First-principles data

DFT (PBEsol) run on (001)-oriented LiInSi2O6 pyroxene surface, 7.6 Å slab finished: electron affinity = 4.52 eV
DFT (PBEsol) run on K2Li2ThS4 (C2/m), (010) surface, 8.2 Å film finished: electron affinity = 2.80 eV
PBEsol+D3(BJ) run on wurtzite-derived Mg2SbN3 (Cmc21), (100) surface, 15.4 Å film finished: electron affinity = 3.37 eV
DFT (PBEsol) run on (100)-oriented NiTa2O6 surface (#136), 4.7 Å slab finished: electron affinity = 5.82 eV
rev-vdW-DF2 run on LiAlP2S6 (#15), isolated sheet, 2-layer slab finished: electron affinity = 3.87 eV
HSE06 hybrid DFT run on (100)-oriented Cd2Hg2ZnTe5 surface (#119), 4.5 Å slab finished: electron affinity = 3.36 eV
DFT-LDA run on In4Se3S, As substituting for Se (site 3 of 3) in a sheet, substituted fraction x = 1/12 (remark: doubtful) finished: electron affinity = 5.67 eV
DFT-LDA run on In3SeF7, sheet (remark: doubtful) finished: electron affinity = 4.65 eV
r2SCAN meta-GGA run on (100)-oriented In2PAs surface (#31), 10.6 Å slab finished: electron affinity = 4.03 eV
TASK run on Cs2NbBr2I4 (C2/m), (110) surface, 13.6 Å film finished: electron affinity = 3.60 eV
r2SCAN meta-GGA run on (11-20)-oriented LaTlSSe surface (#160), 4.3 Å slab finished: electron affinity = 2.21 eV
optB86b-vdW run on GeTe2, (001) film, about 12 Å thick, with S for the outermost Te finished: electron affinity = 4.88 eV